Calculated properties

luzonite Ga3AlAs4, substitutional palladium on the gallium site (Pd_Ga), ordered alloy by HSE => distance between Pd and its nearest neighbor As in the 0 charge state 2.40 angstrom, Pd displacement from the ideal lattice site, charge state 0 0.26 angstrom, distance between Pd and its nearest neighbor As in the -2 charge state 2.44 angstrom, Pd displacement from the ideal lattice site, charge state -2 0.00 angstrom
Cl diffusion along the Σ17 (410)[001] symmetric tilt grain boundary in fcc Cu by RPBE (remark: the same calculation in r2SCAN missed its lab check) => Arrhenius activation energy for diffusion along [1-40], including any point-defect formation term 1.56 eV
homogeneous gas-phase protolytic reaction between SiCl(CH3)3 and HBr producing SiBr(CH3)3 and HCl by CCSD(T)//ωB97X-D3(BJ) => enthalpy change from reactants to products at 298 K 1.9 kJ/mol
Zr(NMe2)4 adsorbed on 4H-SiC(0001), with one H on each top Si atom, intact molecule, surface coverage 1.02 nm^-2 by ωB97M-V//r2SCAN+rVV10 (remark: not checked against measurements) => energy of adsorption, negative when adsorption is favorable -0.78 eV
bare (110)-oriented tungsten surface, surface W atom (bonded to 10 W, and to 5 C of the adsorbate; 0.3 Å above the adsorbate-free surface's top heavy atom) beside the adsorbed product of the step C5H5* → C5H4* + H* (earlier: Cp is adsorbed alone), surface coverage 0.88 nm⁻² by r2SCAN on r2SCAN+rVV10 geometries (remark: the product may have lower forms) => ground-state QTAIM charge of W 0.44 e, Q_Bader of W (final state, incl. core-hole charge) -0.10 e
the aqueous cleavage of the Si-H bond of Si(GeH3)3-H (a cluster model of SiGe) by HF2⁻ with NH4⁺, 3 further explicit waters, etchant at 1 mol/L, its parts already together, associative path by ωB97M-V/C-PCM//B3LYP-D4 (remark: this method missed its lab check; the change with temperature is unreliable) => base-10 logarithm of the per-bond Eyring rate in s⁻¹ at 80 °C and a pre-associated etchant concentration of 1 mol L⁻¹ -2.6
vanadium at the (11-22)[1-100] symmetric tilt grain boundary in hcp ruthenium, solute swapped for a Ru atom 1.2 Å from the plane of the boundary, one per 0.95 nm² of boundary area by r²SCAN (remark: this method missed its lab check) => energy change on moving the solute from a substitutional site in bulk Ru to the segregation site -0.11 eV
Dy2O3 (Ia-3, No. 206), titanium interstitial (Ti_i) by HSE (remark: a lower state may be missing; this method missed its lab check on levels) => zero-phonon line energy E_ZPL for capture of a hole by the defect with charge +2 2.92 eV, relaxation energy E_rel (hole capture, initial charge +2) 1.24 eV, ⟨ħω⟩ (h⁺ capture, initial q = +2) 56 meV, lower bound on the electron–phonon coupling strength (Huang–Rhys S) for hole capture at defect charge +2 22.3, classical activation energy for non-radiative capture of a hole by the defect with charge +2 0.57 eV, E_em (radiative h⁺ capture, initial charge +2) 1.68 eV
alpha-cristobalite SiO2 (101) surface carrying 4.9 × 10¹⁴ single silanols/cm², loss peak (mostly the O-H stretch of hydrogen-bonded OH bonded to Si) in the infrared difference spectrum (after less before, reacting groups only, field normal to the surface, 20 cm-1 line width) of the step O-HfCl3* + MeNH2 → O-HfCl2(NHMe)* + HCl (earlier: HfCl4 binds at O-H and loses Cl as HCl), slab model with a cell area of 1.6 nm² by r2SCAN+rVV10 (remark: not checked against measurements; the product may have lower forms) => IR int. loss (normalized per cell, height-matched single line) 110 km/mol
H2* → 2 H* on Al/Ni-terminated NiAl(110) with 14.9 H atoms per nm² preadsorbed, periodic surface cell of 0.94 square nanometres by RPBE//rev-vdW-DF2 (remark: the layer rearranges into a higher form than its reference, and a lower one may exist; DFT didn't follow the whole path) => activation barrier for the back reaction starting from separately adsorbed products 0.45 eV
HfZrO4 (P-1, No. 2), substitutional calcium on the hafnium site (Ca_Hf), ordered alloy by DD-RSH-CAM (remark: this charge state isn't settled) => distance between Ca and its nearest neighbor O in the +2 charge state 2.16 angstrom, Ca displacement from the ideal lattice site, charge state +2 0.24 angstrom, distance between Ca and its nearest neighbor O in the +1 charge state 2.22 angstrom, Ca displacement from the ideal lattice site, charge state +1 0.27 angstrom, distance between Ca and its nearest neighbor O in the 0 charge state 2.21 angstrom, Ca displacement from the ideal lattice site, charge state 0 0.17 angstrom
zinc-blende InP (F-43m), S on P's site next to a vacancy of In, charge 0, spin 1, about Cs symmetry, nucleus: P with 3 In at 2.55 to 2.56 Å, with the most spin, mean of 2 alike by r2SCAN on HSE06 geometries (remark: the ground state is unsure) => site spin magnetisation (Voronoi-cell integration) 0.727 electrons
In-Zn-O in the amorphous phase (In:Zn at. ratio 1:2), Zn atom (bonded to 4 O at 1.90 to 1.99 Å) (the higher in coupling of 2 such), defect-free quenched configuration #5 by r2SCAN with semicore states (remark: such values missed their lab check; a learned potential made the glass) => ⁶⁷Zn quadrupolar coupling constant C_Q 13.4 MHz
bare (111)-oriented silver surface, ordered monolayer of the carboxylic acid C8H8O2 (R-COOH → RCOO* + ½ H2, R = benzyl), grafting density 4.63 molecules/nm², 2 per simulation cell by optB88-vdW on rev-vdW-DF2 geometries (remark: this kind of calculation missed its lab check; such changes were mostly too negative; noisy by about 0.05 eV) => ΔWF upon coating -0.16 eV
the reaction Pt(CH3)3(Cp)* → Pt(cyclo[CCHCHCHCH])(CH3)3* + H* on Si-terminated PtSi(011) (axes b < a < c) precovered with 5.7 I per nm², 1.58 nm² cell by optB88-vdW//rev-vdW-DF2 (remark: the same calculation in rev-vdW-DF2 missed its lab check on clean surfaces' barriers; the surface itself rearranges; the layer rearranges into a higher form than its reference, and a lower one may exist) => forward activation barrier from the adsorbed reactant 1.90 eV
C-type Y2O3, zirconium-germanium pair (Zr_Y–Ge_Y), charge +1, spin 1/2, on the Y site with 6 O at a mean 2.28 Å and the Y site with 6 O at a mean 2.28 Å, about C1 symmetry, nucleus: Y with 6 O at 2.22 to 2.37 Å, 3.81 Å from the atom with the most spin by HSE (remark: this charge is never the stable one; the isotropic part lacks core polarization) => ⁸⁹Y isotropic hyperfine coupling constant -7.38 MHz, ⁸⁹Y dipolar hyperfine coupling constant T (A∥ = A_iso + 2T) -0.64 MHz
monoclinic ZrO2, substitutional vanadium on the zirconium site, spin magnetic moments of 0 and 1 μB in charge states +1 and 0, respectively by HSE (remark: from an extrapolated curve; such barriers missed their lab check, and real ones can be far lower) => ΔE_b for electron capture, q = +1 (classical, from potential energy curves along the configuration coordinate) 1.14 eV
hydroxylated monoclinic HfO2(-111), with 2.3 terminal OH and 2.3 bridging OH per nm², Cl atom (bonded to P) of intact adsorbed PCl3, coverage 0.76 per nm² by r2SCAN ΔSCF on r2SCAN+rVV10 geometries (remark: not checked against measurements; at best metastable, as a reacted form is lower) => Cl 2p3/2 binding energy minus that of Cl bonded to P in gaseous PCl3 -1.14 eV, initial-state component of the Cl 2p3/2 binding energy shift with respect to Cl bound to P in gaseous PCl3 0.10 eV, screening contribution to the Cl 2p3/2 binding energy shift with respect to Cl bound to P in gaseous PCl3 -1.24 eV
WC (P-6m2, No. 187), chlorine interstitial (Cl_i), competing low-energy geometry, Cl_C plus the kicked-out C in an off-lattice position, Cl coordination: 6 W + 9 C, d(Cl–nearest ideal C site) = 0.05 Å by RPBE on rescaled r2SCAN geometries (remark: not checked against measurements; the small cell strains the interstitial, raising its energy) => ΔE without ZPE vs. the lowest-energy r2SCAN site (Cl next to 6 W and 9 C, host C off-lattice) 0.13 eV
Si2H6* → SiH3SiH2* + H* over Si-terminated NbSi2(10-12) in the presence of 7.8 CH3 per nm², periodic surface cell of 1.53 square nanometres by optB88-vdW//rev-vdW-DF2 (remark: the same calculation in rev-vdW-DF2 missed its lab check on clean surfaces' barriers; the surface itself rearranges; the layer rearranges into a higher form than its reference, and a lower one may exist; may include a further rebuilding of the surface; only an estimate, as no saddle converged) => activation barrier for the back reaction starting from separately adsorbed products 0.88 eV
abstraction reaction Ga(C2H5)3 + NH2 → Ga(CH3CH)(C2H5)2 + NH3 in the gas phase by transition-state theory with Eckart tunneling on ωB97M-V//ωB97X-D3(BJ) (remark: overstated, as the saddle lies below the reactants) => log10 of the reaction efficiency k/k_coll at 100 °C in the high-pressure limit -3.1, log10 of the reaction efficiency k/k_coll at 200 °C in the high-pressure limit -3.3, log10 of the reaction efficiency k/k_coll at 300 °C in the high-pressure limit -3.4, log10 of the reaction efficiency k/k_coll at 400 °C in the high-pressure limit -3.4
Ta4N5 (I4/m), Zr on Ta's site by optB86b-vdW on r2SCAN geometries (remark: not checked against measurements) => heat of solution of zirconium (references: bulk Zr and bulk Ta) -1.19 eV
NH3 adsorbed on Al/Co-terminated CoAl(110) precovered with 3.3 I per nm², 0.91 nm² cell by r2SCAN+rVV10//rev-vdW-DF2 (remark: the same calculation in rev-vdW-DF2 missed its lab check on clean surfaces; the slab's lower magnetic state isn't used) => E_ad (negative = bound) -1.23 eV, ΔΔE_ads vs. clean surface (positive = weaker binding) -0.10 eV
polar Pca2₁ phase of HfO2 with 12.5 cat.% Al and compensating vacancies on 3.12% of O sites, (111) film with ε_xx = ε_yy = -2% in the film plane, one Hf28Al4O62 SQS supercell, all polar units switched together via the tetragonal phase by GGA-PBEsol (remark: the same calculation in r2SCAN+rVV10 missed its lab check; a more distorted form of the stress-free polar phase is lower; the tetragonal structure is distorted; real films switch at far lower fields) => homogeneous-switching coercive field from the path's steepest slope, forward 11.4 MV/cm, intrinsic coercive field from max. dE/dP along the path, backward switching 21.5 MV/cm
RhCp(cyclo[CH2CH2CHCHCH2CHCHCH]) adsorbed on Rh(100) by rev-vdW-DF2 (remark: this method missed its lab check; an adsorbate's ring lies on the surface, and has nearly left its metal) => formation energy relative to Rh(s), CH4(g) and H2(g) 10.73 eV
In-Ga-O in the amorphous phase (In:Ga at. ratio 1:2), Ga atom (bonded to 4 O; 3.83 Å from the defect) at an O vacancy (charge 0; the missing O was bonded to 3 In and 1 Ga; nearest metals In at 1.7 Å, Ga at 2.1 Å, In at 2.3 Å, In at 2.4 Å and Ga at 3.0 Å) by r²SCAN (remark: such values missed their lab check; a learned potential made the glass) => C_Q(⁷¹Ga) -21.1 MHz, EFG asymmetry parameter η 0.47
one Ca atom on free-standing monolayer 1H-WSe2 with two neighbouring empty Se columns by RPBE on r2SCAN+rVV10 geometries (remark: the same calculation in r2SCAN+rVV10 missed its lab check; an electronic state is unsure; the highest hop lies on one face, not in the crossing) => energy at the top of the pass-through barrier, relative to the atom far from the sheet -0.73 eV, relative energy of the pass-through transition state (zero: adatom on pristine sheet) -0.67 eV
CuAl2 (I4/mcm, No. 140), freestanding 1.12-nm-thick (101)-oriented thin film, atomic layers: 18, termination: Al on Cu (both surfaces), as-cut outer layer spacing: 0.34 Å, adsorbate: N (ordered, top surface, 4.3 atoms/nm²), temperature: 300 K, current direction: [1-1-1], projection: atomic spheres by r²SCAN (remark: partly reconstructed from the ideal cut) => layer-resolved ballistic conductance fraction (layer 18 from the top, Al plane) 3.9 %
GaN (000-1) face covered with adsorbed hydrogen, reaction NH2(g) + H* → NH3(g) (abstraction by a radical) at a surface N atom, θ_H = 0.75 ML, cell area 1.05 nm² by transition-state theory on HSE06-D3(BJ)//r2SCAN+rVV10 (remark: r2SCAN+rVV10 missed its lab check on barriers) => lg(r/s⁻¹) per free surface site, gas → TS, 1 Torr, 700 °C 3.2, lg(r/s⁻¹) per free surface site, gas → TS, 1 Torr, 900 °C 3.3, lg(r/s⁻¹) per free surface site, gas → TS, 1 Torr, 1100 °C 3.4, log10 of the rate constant in s⁻¹ from the adsorbed state at 700 °C 9.5, log10 of the rate constant in s⁻¹ from the adsorbed state at 900 °C 9.9, log10 of the rate constant in s⁻¹ from the adsorbed state at 1100 °C 10.2
bare anatase TiO2(101), reaction AlCl3 → AlCl2* + Cl* (dissociative adsorption), 1.16 nm² cell by HSE06-D3(BJ)//r2SCAN+rVV10 (remark: not checked against measurements) => initial-state adsorption energy ΔE_ads (negative if energetically favourable) -2.86 eV, relative energy of the product (non-interacting reactants taken as zero) -2.77 eV, reaction energy from the separated reactants to the product, at the best site found -2.91 eV
rutile SnO2 (P42/mnm, No. 136), substitutional cadmium on the tin site (Cd_Sn), charge +1, spin 3/2, about C1 symmetry, nucleus: Sn with 6 O at 2.06 to 2.07 Å, 3.92 Å from the atom with the most spin, mean of 2 alike by HSE => site spin magnetisation (Voronoi-cell integration) -0.002 electrons, atomic s spin population ρ_s (PAW sphere) -0.003 electrons, atomic p spin population ρ_p (PAW sphere) -0.002 electrons, d-projected spin magnetization within the atom's PAW sphere 0.004 electrons, f-electron spin density integrated over the atomic PAW sphere 0.001 electrons
zinc-blende GaP, zinc-oxygen pair (Zn_Ga–O_P), lowest-energy structure taken separately for each charge by DD-r2SCAN (remark: not checked against measurements) => algebraically smallest eigenvalue of P_ij, the elastic dipole tensor, in the 0 charge state (positive if the crystal expands) -9.7 eV, middle principal value of the elastic dipole tensor P_ij at q = 0 (positive = expands the crystal) -9.7 eV, largest principal value of the elastic dipole tensor in charge state 0 (positive for lattice expansion) -1.9 eV